ordered AlP0.5Sb0.5 (R3m, #160) by MACE-MPA-0 (machine-learned potential) => lowest optical phonon frequency at Γ (imaginary shown as negative) 75.75 cm^-1
MgHg4S5 (I-4) by PET-MAD-S 1.6 (machine-learned potential) => lowest optical phonon frequency at Γ (imaginary shown as negative) 23.77 cm^-1
rutile GeO2, +1% uniaxial deformation along [001] by PET-OMat-S+D3(BJ) (machine-learned potential) => lowest optical phonon frequency at Γ (imaginary shown as negative) 130.5 cm^-1
ordered InP0.5As0.5 (P-4m2, #115), +2.25% [001] uniaxial strain, lateral dimensions fixed by GFN1-xTB (tight binding) => lowest optical phonon frequency at Γ (imaginary shown as negative) 41.34 cm^-1
YPdGe (F-43m) by r2SCAN => lowest optical phonon frequency at Γ (imaginary shown as negative) 109.2 cm^-1
Mg2AsI (R3m) by PET-OMat-S+D3(BJ) (machine-learned potential) => lowest optical phonon frequency at Γ (imaginary shown as negative) 41.41 cm^-1
ordered W0.75Mo0.25O3 (P4, #75), (100) plane strained biaxially by -2% by PET-OMat-S (machine-learned potential) => lowest optical phonon frequency at Γ (imaginary shown as negative) -147.0 cm^-1
CoCuNi2 (P3m1, #156) by MACE-MPA-0 (machine-learned potential) => lowest optical phonon frequency at Γ (imaginary shown as negative) 84.92 cm^-1
MoOsTa2 (Fm-3m, #225), (001) plane strained biaxially by +3% by PBE => lowest optical phonon frequency at Γ (imaginary shown as negative) 138.8 cm^-1
LiOsSn2O6 (Fm-3m) by MACE-MPA-0 (machine-learned potential) => lowest optical phonon frequency at Γ (imaginary shown as negative) -205.1 cm^-1
S2Ti, sheet by TPSS => lowest optical phonon frequency at Γ (imaginary shown as negative) 121.0 cm^-1
PbSi6Sn (R3m, #160) by PW91 => lowest optical phonon frequency at Γ (imaginary shown as negative) 43.67 cm^-1